Computed values

| Crystal | Symmetry | System | Method | Remark | Lattice heat conductivity for 1 × 10¹⁷ defects per cubic centimetre at 300 K [W m-1 K-1] | 300 K lattice thermal conductivity at a defect density of 1E18 cm-3 [W m-1 K-1] | 300 K lattice thermal conductivity at a defect density of 1E19 cm-3 [W m-1 K-1] | Lattice heat conductivity for 1 × 10²⁰ defects per cubic centimetre at 300 K [W m-1 K-1] |
|---|---|---|---|---|---|---|---|---|
| 4H-SiC | P63mc | vacancy on Si's site, 4H polytype, hexagonal (h) Si site, charge +2, no free-carrier scattering, averaged over directions | HSE06 (partly with r2SCAN force constants) + T-matrix and Boltzmann transport | the same calculation in r2SCAN missed its lab check on dopants that give free carriers; the defect's scattering is probably a little low; the change in the bonds probably reaches beyond the atoms calculated; from a small supercell, whose images affect the defect strongly; a lower structure may have been missed; this charge state may not be the stable one | 469 | 446 | 321 | 135 |